formula  space group  theory  remark  computed electronic band gap [eV]
chromium arsenide (Cr2As3)  C2/m  DFT (r2SCAN)  -  0.0
vanadium cobalt germanide (VCoGe)  Pnma  hybrid DFT (HSE06)  -  0.4
barium strontium telluride (BaSr2Te3)  P-3m1  hybrid DFT (HSE06)  -  2.3
lithium samarium yttrium sulfide (Li4SmY3S8)  R-3m  hybrid DFT (HSE06)  4f levels left out  2.8
Y4CTe2Se  P2/m  hybrid DFT (HSE06)  -  0.0
Zn4InGa  F-43m  DFT (r2SCAN)  -  0.0
Na2WTe4O12  C2/c  hybrid DFT (HSE06)  -  4.2
BaLaReN4  P21/m  hybrid DFT (HSE06)  -  3.3